First-principles data

With GGA-PBEsol, we obtain for monoclinic Cs$_2$Rb$_2$Au$_2$HCl (space group P2/m, #10) a mean electronic relative permittivity of 3.499 and a long-wavelength refractive index (mean over directions) of 1.871.

With HSE, we obtain for rhombohedral Ba$_2$SSe (space group R$\bar{3}$m, #166) (uniaxial strain ε = -1.6% along [0001]) a calculated smallest direct gap of 3.148 eV, an energy relative to the unstrained cell of 1.341 meV/atom and a uniaxial stress, positive in tension of -0.737 GPa.

Calculations on tetragonal CaNiSi$_3$ (space group I4mm, #107) with r²SCAN yield a formation energy of -0.5 eV per atom.

With GGA-PBEsol, we obtain for La2Br4ICl (space group Amm2) (at 2 GPa) (remark: without LO-TO splitting) a highest zone-center phonon of 205 cm⁻¹.